Computed values

Ga2AlPBi2 [Imm2] | PBEsol+D3(BJ) (remark: doubtful: it includes the strain energy of another functional's geometry) | energy of formation 0.0 eV/atom
ZrTaNb2 [Fm-3m] | DFT-LDA | energy of formation 0.1 eV/atom
CoGe [Pnma] | RPA@r2SCAN | energy of formation -0.1 eV/atom
In2BiSb3Te2 [P1, triclinic] | DFT-LDA (remark: doubtful: it includes the strain energy of another functional's geometry) | energy of formation -0.1 eV/atom
GeO [Pca21, orthorhombic] | MACE-MPA-0 (machine-learned potential) (remark: doubtful: it includes the strain energy of another functional's geometry) | energy of formation -1.3 eV/atom; vs measured: GeO (phase not stated): formation enthalpy -261.9 kJ/mol (298.15 K, brown form)
Cu2CdGeS2Se2 [Fmm2, orthorhombic] | DFT (r2SCAN) | energy of formation -0.5 eV/atom
CaCdSi2N4 [I-4] | DFT (PBEsol) | energy of formation -1.0 eV/atom
ScZr2Al [I4/mmm, tetragonal] | r2SCAN+SOC | energy of formation -0.3 eV/atom
Ni7PdSi4 [I-42m, tetragonal] | DFT (r2SCAN) | energy of formation -0.4 eV/atom
VMo2AlC2 [P63/mmc, hexagonal] | r2SCAN-L (remark: doubtful: it includes the strain energy of another functional's geometry) | energy of formation -0.3 eV/atom
PbB2ZrS5O [P1, triclinic] | DFT (PBEsol) | energy of formation -1.0 eV/atom
CdAl2Se4 [Cccm, orthorhombic] | DFT-LDA (remark: doubtful: it includes the strain energy of another functional's geometry) | energy of formation -0.6 eV/atom
NbIr3 [P63/mmc, hexagonal] | SCAN | energy of formation -0.8 eV/atom
ZnIn4P4S [R3m, rhombohedral] | optB88-vdW (remark: doubtful: it includes the strain energy of another functional's geometry) | energy of formation -0.3 eV/atom
HfTiNbGa [P4mm, tetragonal] | hybrid DFT (HSE06) | energy of formation -0.3 eV/atom
Zr3TeS3Se2 [Cm, monoclinic] | DFT-LDA | energy of formation -1.5 eV/atom
Ag6AsPS8 [Pm, monoclinic] | r2SCAN+D4 | energy of formation -0.3 eV/atom
HgSc2Se4 [P-42m, tetragonal] | DFT (r2SCAN) | energy of formation -1.3 eV/atom
Ti2FeIr2PdAl2 [P-4m2, tetragonal] | DFT (r2SCAN) | energy of formation -0.9 eV/atom
CaNi2P4 [I4/mmm, tetragonal] | DFT (r2SCAN) | energy of formation -0.7 eV/atom
CuPdP [P4/nmm] | optB86b-vdW (remark: doubtful: it includes the strain energy of another functional's geometry) | energy of formation -0.2 eV/atom
TiIr6Rh [Fm-3m] | PET-OMat-S (machine-learned potential) | energy of formation -0.4 eV/atom
ZrTiN2O [C2/m, monoclinic] | DFT-LDA (remark: doubtful: it includes the strain energy of another functional's geometry) | energy of formation -2.4 eV/atom
Pt2Si3Ge [Pm, monoclinic] | DFT (r2SCAN) | energy of formation -0.4 eV/atom
Ti2S3 [R-3m] | optB86b-vdW | energy of formation -1.5 eV/atom
LaAg4In [F-43m, cubic] | DFT (PBEsol) | energy of formation -0.3 eV/atom
Ca3ZnAg2 [P4/mmm, tetragonal] | DFT-LDA | energy of formation -0.3 eV/atom
TiTeHBr [R3m, rhombohedral] | HSE06+D3(BJ) | energy of formation -1.0 eV/atom
Hf2Ni2GaSb [I-42d, tetragonal] | DFT (PBEsol) | energy of formation -0.7 eV/atom
In3GaS4 [R3m, rhombohedral] | DFT-LDA (remark: doubtful: it includes the strain energy of another functional's geometry) | energy of formation -0.6 eV/atom
CaAuCuGe2 [I-4m2, tetragonal] | DFT (PBEsol) | energy of formation -0.4 eV/atom
CsHSe [R3m, rhombohedral] | PET-OMAD-S (machine-learned potential) | energy of formation -0.7 eV/atom; vs measured: CsHSe (Pm-3m): formation enthalpy -36.7 kcal/mol (298 K)